| Formula | Space group | Case | Functional | Remark | Enthalpy of formation [eV/atom] |
|---|---|---|---|---|---|
| InAsSSe2 | P3m1, No. 156 | - | r²SCAN | doubtful: it includes the strain energy of another functional's geometry | -0.37 |
| Mg4RhHg2Ag | R-3m, No. 166 | - | SCAN+rVV10 | doubtful: it includes the strain energy of another functional's geometry | -0.39 |
| W4AgRhAl6 | P-3m1 | - | r²SCAN | - | -0.16 |
| CuNi2AuIn2 | Cmmm | - | OFR2 | doubtful: it includes the strain energy of another functional's geometry | -0.04 |
| Zr4N3 | R-3m, No. 166 | - | r²SCAN | - | -1.75 |
| Ga6N2P3Sb | Pm, No. 6 | - | MACE-MPA-0 (machine-learned potential) | - | -0.19 |
| NaGaSe2 | Ibam, No. 72 | - | PET-OMat-S+D3(BJ) (machine-learned potential) | - | -0.87 |
| SnP | Cmc2_1, No. 36 | - | rev-vdW-DF2 | - | 0.05 |
| Sr2SbI | R-3m, No. 166 | - | PBEsol | - | -1.42 |
| Y2SnC | P6_3/mmc, No. 194 | - | r²SCAN+rVV10 | doubtful: it includes the strain energy of another functional's geometry | -0.73 |
| AgCd2AlSe4 | P1, No. 1 | P1 chemical order, 58% hetero-pairs | HSE06 | - | -0.72 |
| ordered HgSe0.125Te0.875 | Pmm2, No. 25 | - | HSE06 | - | -0.28 |